3C-SiC, Cu(Si) center, 3C polytype, charge +1, spin 1, about C3v symmetry, nucleus: C with 4 Si at 1.89 Å, 4.73 Å from the atom with the most spin, mean of 3 alike | r2SCAN on HSE06 geometries (remark: in a test radical the isotropic part was over 25% off the all-electron value) | isotropic ¹³C hyperfine coupling constant 4.10 MHz | ¹³C anisotropic hyperfine parameter b (A∥ = a + 2b) 1.57 MHz
diamond (C), nearest-neighbor Mg(C)–Sn(C) pair, charge +1, spin 1/2, about Cs symmetry, nucleus: C with 3 C at 1.50 to 1.52 Å and 1 Sn at 1.99 Å, with the most spin, mean of 2 alike | r2SCAN on HSE06 geometries (remark: in a test radical the isotropic part was over 25% off the all-electron value) | isotropic ¹³C hyperfine coupling constant 36.1 MHz | ¹³C anisotropic hyperfine parameter b (A∥ = a + 2b) 19.9 MHz